{"compound": "m-zirconia(001) surface", "system": "5.2 Å thick film", "method": "DFT (PBEsol)", "electron affinity (EA) [eV]": 3.20, "experiment": "ZrO2 (phase not stated): electron affinity 2.4 eV"}
{"compound": "CoNi2", "space_group": "C2/c, #15", "method": "r2SCAN meta-GGA", "volume [Å³/atom]": 10.6}
{"compound": "Hf2RuSi2(100) surface", "space_group": "P4/mbm, #127", "system": "15.6 Å thick film", "method": "MACE-MPA-0 (machine-learned potential)", "surface energy σ [J/m^2]": 2.20}
{"compound": "Y4P2TeSe", "space_group": "C2/m, #12", "method": "DFT (PBEsol)", "density of states N(E) averaged over approximately E_F ± 0.4 eV [states/eV per atom]": 0.372, "mixing enthalpy with respect to P63/mmc Y2PTe and P63/mmc Y2PSe [meV atom⁻¹]": 11.28}
{"compound": "Cu2CdO4", "space_group": "I41/a, #88", "method": "r2SCAN meta-GGA", "unit-cell parameter a [Å]": 5.648, "lattice parameter c [Å]": 9.355}
{"compound": "Ag5Cu3", "space_group": "I4mm", "method": "OFR2", "density of states N(E) averaged over approximately E_F ± 0.2 eV [states/eV per atom]": 0.260}
{"compound": "B4CO4(110) surface", "space_group": "I-4, #82", "system": "16.1 Å thick film", "method": "r2SCAN meta-GGA", "electron affinity (EA) [eV]": 2.42}
{"compound": "Zr3As2", "space_group": "Pnma, #62", "method": "r2SCAN meta-GGA", "formation energy per atom [eV per atom]": -1.22}
{"compound": "InGa2P2As", "space_group": "Imm2", "method": "HSE06 hybrid DFT", "computed VBM–CBM gap [eV]": 1.51}
{"compound": "indium monosulfide", "space_group": "Pnnm, #58", "system": "C_S, C doping level: 25%", "method": "DFT-LDA", "computed max. energy gap near E_F [eV]": 0.503, "computed energy gap between occupied and unoccupied states [eV]": 0.503, "experiment": "undoped InS (orthorhombic, Pnnm): band gap 1.9 eV"}
{"compound": "Sc5SiS5(100) surface", "space_group": "C2/m, #12", "system": "11.0 Å thick film", "method": "BEEF-vdW", "remark": "doubtful: it includes the strain energy of another functional's geometry", "surface energy σ [J/m^2]": 1.43}
{"compound": "Ga4AlN2P3(11-20) surface", "space_group": "R3m, #160", "system": "7.2 Å thick film", "method": "HSE06 hybrid DFT", "VBM depth below vacuum [eV]": 5.89}
{"compound": "CdAs2", "space_group": "P41212", "system": "neutral As vacancy (site 1 of 2), 24-atom cell, As-rich", "method": "r2SCAN meta-GGA", "formation energy E_f [eV]": 1.72}
{"compound": "Cu3P2O8", "space_group": "R3, #146", "system": "V_P^× (site 1 of 2), 26 atoms/cell", "method": "DFT (PBEsol)", "remark": "not the ground state", "net spin magnetisation per cell [μB]": 4.907, "maximum site-projected spin moment [μB]": 0.577}
{"compound": "Sr2Pt3Sn", "space_group": "R-3m, #166", "system": "Na_Sr, 1/8 substitution", "method": "MS2", "density of states N(E) averaged over approximately E_F ± 0.4 eV [states/eV per atom]": 0.426}
{"compound": "BaZnS2O8", "space_group": "P-3, #147", "system": "V_O^× (4-fold site), 36-atom cell, μ_i = μ_i(pure element)", "method": "r2SCAN meta-GGA", "formation energy E_f [eV]": 3.16}
{"compound": "LaZrGe", "space_group": "I4/mmm, #139", "system": "V_Zr^×, 30-atom cell, μ_i = μ_i(pure element)", "method": "r2SCAN meta-GGA", "formation energy E_f [eV]": 1.33}
{"compound": "Hf3ZrS7Te", "space_group": "Pm, #6", "system": "H_i^×, 24 atoms/cell", "method": "rVV10", "density of states N(E) averaged over approximately E_F ± 0.4 eV [states/eV per atom]": 0.248}
{"compound": "Pd3Ag", "space_group": "P63/mmc", "system": "(0001) surface, 4.6 Å film", "method": "r2SCAN meta-GGA", "density of states N(E) averaged over approximately E_F ± 0.2 eV [states/eV per atom]": 1.325}
{"compound": "LiAgCuPS4", "space_group": "Aem2, #39", "method": "HSE06 hybrid DFT", "mean nearest-neighbour (NN) distance of lithium for a coordination number of 4 [Å]": 2.531}
{"compound": "Hg2PoTe", "space_group": "P4/mmm, #123", "system": "Sn_Po, 1/8 substitution", "method": "r2SCAN meta-GGA", "density of states N(E) averaged over approximately E_F ± 0.4 eV [states/eV per atom]": 0.525}
{"compound": "Zr4AuC2As", "space_group": "P-6m2, #187", "system": "Mo_Zr (site 2 of 2), 1/16 substitution", "method": "DFT (PBEsol)", "density of states N(E) averaged over approximately E_F ± 0.4 eV [states/eV per atom]": 0.548}
{"compound": "Ba3SeF3", "space_group": "R-3, #148", "method": "CAM-B3LYP", "computed energy gap between occupied and unoccupied states [eV]": 3.397}
{"compound": "SrMnRhGe2(100) surface", "space_group": "I-4m2, #119", "system": "4.1 Å thick film", "method": "DFT (PBEsol)", "magnetic moment [μB per atom]": 0.72}